Simulation summary

## monoclinic GdGeKS₄ (001) surface in P2₁, No. 4, terminated by K over S, from the bulk band edges
r2SCAN+rVV10 results
ionization energy: 4.39 eV

## trigonal FeGeMn in P3̄m1, No. 164, neutral missing manganese atom (VMn), site 1b at 0 0 0.5, Mn-rich
r²SCAN results
defect formation energy: 0.66 eV

## zinc-blende BN, oxygen dopant on a nitrogen site neighboring an interstitial hydrogen atom (O_N–Hᵢ)
HSE results
binding energy (positive if they attract) (Fermi level at the valence band's top): -0.64 eV
binding energy (positive if they attract) (Fermi level at mid-gap): 0.21 eV
binding energy (positive if they attract) (Fermi level at the conduction band's bottom): 1.54 eV
binding energy (positive if they attract) (between neutral defects): 3.77 eV

## α-quartz SiO2 in P3221, B on Si's site next to C on Si's site
HSE results
remark: the host may rearrange around B_Si–C_Si(+1)
binding energy (positive if they attract) (B_Si(0) + C_Si(+1) → B_Si–C_Si(+1)): 0.93 eV

## cubic Cd₃HgS₄ in P4̄3m, No. 215, excess electron self-trapped as a small polaron
r2SCAN+rVV10 results
remark: no self-trapped carrier was found
trapping energy: 0.00 eV

## Hf3ZrO8 in P-1, Hf on Zr's site, in the growth that favours it most
r2SCAN with HSE06 band edges results
remark: further charges may be stable; Its formation energy is below zero at every Fermi level, so either the crystal takes up this defect in bulk, or a competing phase that would limit it isn't listed
formation energy with Fermi level at valence band top (charge 0): -0.19 eV

## orthorhombic CN₄Si₂ in Aea2, No. 41, cobalt dopant on a silicon site (CoSi), in equilibrium with the phases into which the crystal would decompose
r2SCAN with HSE06 band edges results
remark: further charges may be stable
formation energy with Fermi level in mid gap: 1.47 eV

## tetragonal AgHg₂InTe₄ (110) surface in I4̄2m, No. 121, terminated by a half-occupied layer of Hg₂Te₂ over AgInTe₂
r2SCAN+rVV10 results
outer atoms move out from slab middle (Hg): -0.99 Å
outer atoms move out from slab middle (Te): 0.19 Å

## Zr₀.₅Sc₀.₅Al₃ in Pm3̄m, No. 221, random solid solution
r²SCAN results
mixing energy: -8.0 meV/atom
interaction parameter: -0.127 eV per shared site
density: 3.63 g/cm³
volume above Vegard's law: -0.1 %

## Ga2O3 in Pbcn, interstitial O
DD-RSH-CAM results
transition level above valence band (+2/0): 2.04 eV
transition level below conduction band (+2/0): 3.41 eV
transition level above valence band (0/-2): 4.35 eV
transition level below conduction band (0/-2): 1.10 eV

## tetragonal CaO₈V₂Zr in I4̄m2, No. 119, aluminum dopant on a zirconium site (Al_Zr)
r2SCAN with HSE06 band edges results
unpaired electrons (charge +2): 1
unpaired electrons (charge +1): 0.00
unpaired electrons (charge 0): 1
unpaired electrons (charge -1): 0.00

## BaSr5Te6 in C2/m, (10-1) surface, ending in BaSr5Te6 over BaSr5Te6
r2SCAN+rVV10 results
outer atoms move out from slab middle (Te): 0.04 Å
outer atoms move out from slab middle (Ba): 0.04 Å
outer atoms move out from slab middle (Sr): -0.11 Å

## hexagonal Nb₂O₉Sr₄ in P6₃/m, No. 176, strontium self-interstitial (Srᵢ)
r2SCAN with HSE06 band edges results
remark: further charges may be stable
zero phonon line (hole capture at charge +1): 3.34 eV
relaxation energy (hole capture at charge +1): 1.04 eV
mean phonon energy (hole capture at charge +1): 66 meV
lower bound on the Huang Rhys factor (hole capture at charge +1): 15.8
classical barrier to nonradiative capture (hole capture at charge +1): 1.26 eV
emission peak if radiative (hole capture at charge +1): 2.29 eV

## tetragonal AlBaFO₄Sr₂ in I4/mcm, No. 140, nickel dopant on an aluminum site (NiAl)
DD-RSH-CAM results
transition level above valence band (+1/0): 0.87 eV
transition level below conduction band (+1/0): 7.00 eV
transition level above valence band (0/-1): 3.23 eV
transition level below conduction band (0/-1): 4.63 eV
transition level above valence band (-1/-2): 7.20 eV
transition level below conduction band (-1/-2): 0.66 eV

## cubic AlBa₂NbO₆ in Fm3̄m, No. 225, interstitial hydrogen atom (Hᵢ)
r2SCAN with HSE06 band edges results
remark: further charges may be stable
emission width at 300 K (hole capture at charge 0): 0.66 eV

## ZnTe in F-43m, P on Te's site next to a vacancy of Zn
HSE results
remark: the host may rearrange around P_Te–v_Zn(+1); P_Te–v_Zn can rearrange into a lower defect
binding energy (positive if they attract) (Fermi level at the valence band's top): 1.07 eV

## hexagonal O₁₁SrV₆ (101̄0) surface in P6₃/mmc, No. 194, terminated by 2 O (out of SrVO₄) over 4 V, SrVO₄ and O and, on the other side, terminated by SrVO₂ (out of SrVO₄) over O
r²SCAN results
mean surface energy: 1.57 J/m²
mean tensile surface stress averaged over directions: 2.0 N/m

## tetragonal B₂Ta₃ (110) surface in P4/mbm, No. 127, terminated by a half-occupied layer of Ta over B
r²SCAN results
work function: 4.31 eV

## triclinic CuP₁₀ in P1̄, No. 2, carbon dopant on a phosphorus site (CP), site 2i at 0.17 0.13 0.01, in the growth that favours it most
r2SCAN+rVV10 with HSE06 band edges results
formation energy with Fermi level in mid gap: 1.87 eV

## monoclinic CFSr in C2/m, No. 12, sulfur dopant on a fluorine site (SF)
r2SCAN with HSE06 band edges results
transition level above valence band (+3/+1): 0.60 eV
transition level below conduction band (+3/+1): 4.42 eV
transition level above valence band (+1/-1): 2.84 eV
transition level below conduction band (+1/-1): 2.17 eV

## alpha-MnMoO4-type CrO₄V (010) surface in C2/m, No. 12, terminated by 2 O (out of 6 O) over Cr, a half-occupied layer of V, 4 O (out of 6 O) and Cr₂V₂O₄, from the bulk band edges
HSE results
ionization energy: 7.73 eV

## orthorhombic AlBaLaO₄ (011) surface in P2₁2₁2₁, No. 19, terminated by a half-occupied layer of O over O, from the bulk band edges
HSE results
ionization energy: 5.67 eV

## trigonal CaMnO₆Te (112̄1) surface in P312, No. 149, terminated by a half-occupied layer of O over a half-occupied layer of CaO₂, a half-occupied layer of O and MnTe, from the bulk band edges
r2SCAN+U results
electron affinity: 4.88 eV

## orthorhombic BeSeO₃·H₂O in P2₁2₁2₁, No. 19, nitrogen dopant on an oxygen site (NO), site 4a at 0.09 0.09 0.08, in the growth that favours it most
r2SCAN with HSE06 band edges results
formation energy with Fermi level in mid gap: 3.37 eV

## orthorhombic BiMoO₈PRb₂ (101) surface in Ibca, No. 73, terminated by a half-occupied layer of O over O, a half-occupied layer of O and Rb
r²SCAN results
filled surface states above valence top: 0.41 eV
tensile surface stress averaged over directions: 0.5 N/m

## orthorhombic Mg₄STe₃ (010) surface in Pmn2₁, No. 31, terminated by Mg₂Te₂ over MgS
r2SCAN+rVV10 results
surface energy: 0.47 J/m2

## hexagonal InSc₂ (112̄0) surface in P6₃/mmc, No. 194, terminated by InSc2 over InSc2
r²SCAN results
tensile surface stress averaged over directions: 1.5 N/m

## pinchite (Cl₂Hg₅O₄), (010) slab, terminated by Hg over HgO₂
r²SCAN results
surface energy: 0.23 J/m2

## orthorhombic NiSn₆Tm₂ (010) surface in Cmmm, No. 65, terminated by Tm over Sn
r²SCAN results
work function: 2.88 eV

## rhombohedral NSTa (0001) surface in R3̄m, No. 166, terminated by S over Ta, from the bulk band edges
HSE results
electron affinity: 5.41 eV

## bixbyite In₂O₃, fluorine dopant on an oxygen site neighboring a silicon dopant on an indium site (FO–SiIn)
HSE results
remark: shallow levels aren't counted
only stable charge: 2 e

## monoclinic C₂FKO₄Sn (100) surface in P2₁/c, No. 14, terminated by Sn over O, from the bulk band edges
HSE results
electron affinity: 2.47 eV